Computed values

HSE06 on r2SCAN+rVV10 geometries run on isolated slab with 5 metal-atom layers built from bulk non-polar Pbcn ZrO2 in the (010) orientation, bare slab, Miller indices for a 5.0 × 5.6 × 5.2 Å cell (remark: not checked against measurements; the Pbcn crystal isn't quite a minimum; it may have no barrier to the lower form; only metastable) finished: specific surface energy (mean of both faces) = 2.43 J/m2, E_rel (reference: bulk monoclinic P21/c) = 902.8 meV per cation, absolute difference in E_vac between the top and bottom surfaces = 0.03 eV
HSE06 on r2SCAN+rVV10 geometries run on vacuum-separated HfO2 (010) slab containing 6 cation planes and constructed from the non-centrosymmetric orthorhombic structure (space group Pca2_1), polar along c, each face carrying 2 H2O per 26 Å² surface cell (remark: the same calculation in r2SCAN+rVV10 missed its lab check) finished: specific surface energy (mean of both faces, relative to the crystal and free H2O at 0 K) = -0.07 J/m2, mean H2O uptake energy per molecule, relative to the adsorbate-free film (negative if downhill) = -1.642 eV
one-shot HSE06 on r2SCAN+rVV10 orbitals and geometries run on vacuum-separated Hf0.5Zr0.5O2 (100) slab containing 2 cation planes and constructed from the non-centrosymmetric orthorhombic structure (space group Pca2_1), c as the polar axis, Hf and Zr alternating plane by plane, 2 O removed from each face of the 26 Å² slab cell with 2 F added for each one (remark: not checked against measurements) finished: specific surface energy (mean of both faces, relative to the crystal and free HF and H2O at 0 K) = -1.09 J/m2, total energy referenced to the monoclinic (P21/c) bulk crystal and isolated HF and H2O at T = 0 K = -800.2 meV per cation, polymorph energy of the bulk from which the slab was cut, measured from the monoclinic (P21/c) bulk = 66.1 meV per cation